Computed values

Compound	Space group	Functional	Result
BaPdF4	I4/mcm	HSE	calculated band gap 3.78 eV
Ge2O6V	P2_1/c	HSE	calculated min. direct gap 2.66 eV